Formula, Space group, Case, Theory, Energy of formation [eV]
Al2InP3, "P3m1, trigonal", "neutral P-site vacancy (site 4 of 6), 48-atom cell, from the pure elements", MACE-MPA-0 (machine-learned potential), 1.56